Within DFT-r2SCAN, Co3PdTe8 in C2/m (-1.6% uniaxial strain along [010]) is found to have a lattice parameter a of 11.19 Å, a b-axis length of 7.559 Å, a lattice parameter c of 8.630 Å, a D_calc of 7.621 g cm⁻³, a mean nearest-neighbour (NN) spacing of 2.552 Å and a minimum first-shell coordination distance d_min of Co of 2.530 Å.

InSbS2 in R3m (+1.5% biaxial strain in the (0001) plane, other dimensions held) was studied in DFT-HSE06, where its calculated VBM–CBM gap equals 0.9 eV.